CCSD(T)//PBE0-D3(BJ) run on gas-phase reaction BH2(OiPr) → BH2(OH) + propene (remark: not checked against measurements) finished: reaction enthalpy at 298 K = 66.0 kJ mol⁻¹
ωB97M-V//ωB97X-D3(BJ) run on gas-phase dissociation CFCl2Br⁺ (in loosely held pieces) → CCl2Br⁺ + F (remark: not checked against measurements) finished: fragmentation energy at 0 K = 2.08 eV
DD-r2SCAN run on α-Al2O3 (R-3c), interstitial Rh, net spin 0 μB at charge +3 and 1 μB at charge +2, in a metastable form at charge +2 (remark: such values missed their lab check) finished: relaxation energy in charge state +3, from the equilibrium geometry of charge state +2 = 1.65 eV, dimensionless Huang–Rhys coupling constant S for the defect relaxing in charge state +3 from its charge +2 geometry = 21, effective vibrational energy ħΩ of the charge +3 state along the +3/+2 configuration coordinate = 72 meV, relaxation energy in charge state +2, from the equilibrium geometry of charge state +3 = 1.73 eV, dimensionless Huang–Rhys coupling constant S for the defect relaxing in charge state +2 from its charge +3 geometry = 23, effective vibrational energy ħΩ of the charge +2 state along the +3/+2 configuration coordinate = 68 meV
one-shot HSE06 on r2SCAN+rVV10 orbitals and geometries run on freestanding (111)-oriented HfO2 thin film 3 cation layers thick, cut from the ferroelectric orthorhombic Pca2_1 phase, polar axis c, bare (remark: not checked against measurements; includes the effect of the field from its faces' net charge) finished: surface excess energy per unit area relative to the parent crystal, averaged over both sides = 1.290 J/m2, relative energy with the bulk monoclinic (P21/c) phase set to zero = 674.5 meV per cation
r2SCAN on r2SCAN+rVV10 geometries run on trimethylsilylated α-cristobalite SiO2(101) (2.4 OSiMe3/nm², 2.4 OH/nm²), F atom (bonded to C of the surface) of reacted ClF3 (split into CH3Cl (with CH3 from the slab, with no bond to the surface), CH3F (with CH3 from the slab, with no bond to the surface) and 2 × F (on Si)), coverage 0.61 per nm² (remark: one of several forms of this termination; other products may be lower) finished: Q_Bader of F (ground state) = -0.68 e, Bader charge on core-ionised F, counting the hole's positive charge = 0.07 e, adsorbate Bader electron gain in the core-hole state (overstates charge transfer) = 0.26
ωB97M-V//ωB97X-D3(BJ) run on gas-phase dissociative electron attachment e⁻ + ZrCpBr3 → ZrCpBr2⁻ + Br (remark: not checked against measurements; a ground state's spin is unsure) finished: thermodynamic threshold energy at 0 K = 2.80 eV
RPBE//r2SCAN+rVV10 run on surface-fluorinated wurtzite ZnO(10-10), θ(F) = 11.9 nm⁻², ligand transfer F* + AlCl3 → Cl* + AlFCl2, which hands Cl to a top Zn atom (originally bonded to 4 F and 1 O), 1.34 nm² cell (remark: not checked against measurements; a ligand has nearly transferred in the adsorbed state; the surface is metastable, as it has a lower form) finished: E_ads of the reactant prior to reaction (more negative = stronger binding) = -0.04 eV
transition-state theory on optB88-vdW//r2SCAN+rVV10 run on bare Mo(110) slab, reaction acetone → C3H5O* + H* (by C-H scission), 1.12 nm² cell, gas at 10 Pa (remark: r2SCAN+rVV10 missed its lab check on sticking probabilities) finished: log10 of the rate constant of the reverse reaction in s⁻¹ at 250 °C = 3.5, log10 of the probability of reaction per gas-surface collision at 250 °C = 0.0
scalar-relativistic LDA run on isolated system of one neutral calcium atom and one neutral scandium atom, lowest electronic state found, head-on collision, by centre-of-mass energy (remark: not checked against measurements) finished: distance of closest approach r_0 at E = 1000 eV = 0.4789 Å, distance of closest approach r_0 at E = 3000 eV = 0.316 Å
r2SCAN meta-GGA run on amorphous In-Ga-Zn oxide (In:Ga:Zn = 2:1:3), O atom (neighbours Ga at 1.86 Å (which has 4 O), Ga at 1.86 Å (4 O), In at 2.11 Å (4 O); 3.76 Å from the defect) at an O vacancy holding one H (charge 0; as H on metal; the missing O was bonded to 3 In and 1 Zn; nearest metals In at 2.0 Å, In at 2.1 Å, Zn at 2.4 Å, Zn at 3.2 Å and Zn at 3.2 Å) (remark: a learned potential made the glass; it may ionize in a larger cell; this form is never the stable one in HSE06) finished: site-projected s spin magnetisation (PAW sphere) = 0.008 electrons, spin-up minus spin-down p occupancy of the atom's PAW sphere = 0.045 electrons
rev-vdW-DF2 run on NiCp2 adsorbed on Ni(111) (remark: this method missed its lab check on binding energies) finished: harmonic-oscillator adsorption free energy at 10 Pa, 200 °C = -0.46 eV, harmonic-oscillator adsorption free energy at 10 Pa, 300 °C = -0.20 eV, harmonic-oscillator adsorption free energy at 10 Pa, 400 °C = 0.06 eV
rev-vdW-DF2 run on Al3 Ni2 (01-11) surface (P-3m1), outer planes as cut: Al/Al/Ni/Al at depths of 0.0/1.1/1.4/1.9 Å, axes: 4.0 × 4.0 × 4.9 Å (remark: not checked against measurements) finished: surface energy (at mid-range chemical potentials) = 2.0 J/m2, surface energy (Al-poor limit) = 2.1 J/m2, surface energy (Al-rich limit) = 1.9 J/m2